bare α-Al2O3(0001), band of the rock of CH3 bonded to N (mixed with the antisymmetric deformation of CH3 bonded to N; the highest in wavenumber of 4 such; one mode per cell) at the reacting site after the step SiMe2(NMe2)2 → SiMe2(NMe2)* + NMe2*, 1.4 nm² cell
functional: DFT (PBEsol)
remark: not checked against measurements; other bonds also changed, which the equation doesn't show; the product may have lower forms
IIR per cell (E ⊥ surface): 13 km/mol

cubic Mo (molybdenum) in Im-3m, defect pair of copper and off-center fluorine, each replacing one molybdenum atom,, 108-site supercell, 2.58 Å apart, on lattice sites 2.73 Å apart, sharing 1 host neighbour, F beside 4 Mo
functional: r2SCAN meta-GGA
minimum F-Mo distance: 2.17 Å
displacement of F from the ideal lattice site: 1.07 Å